Calculated properties

## MgZn₃Hg₂S₆ [P1, triclinic]
r2SCAN+SOC results
hole effective mass (harmonic mean over directions): 0.439 m_0

## Ag2InAsS4 [I-4]
PBEsol results
remark: doubtful
hole effective mass (harmonic mean over directions): 3.819 m_0

## In₇Te₁₀ [R32, rhombohedral], pressure: 4.5 GPa
r²SCAN results
hole effective mass (harmonic mean over directions): 1.438 m_0

## HfPoSe₄ [P2/m, monoclinic]
LAK results
hole effective mass (harmonic mean over directions): 0.379 m_0